First-principles data

rock salt ZnO ((111)-plane biaxial strain: -1%) was studied in GW (G₀W₀@LDA), where its calculated band gap equals 2.4 eV. Experiment gives unstrained ZnO (P63mc) a band gap of 3.34 eV.

CSi₁₁ (No. 5) was studied in HSE06@PBE, where its calculated band gap equals 1.0 eV.

Within HSE06@PBE, GeSi₂ (No. 119) (under uniaxial strain of +2% in the [001] direction) is found to have a calculated band gap of 1.0 eV.

Within DFT (PBEsol), MoNb₂N₃ (No. 12) is found to have a calculated band gap of 0.0 eV.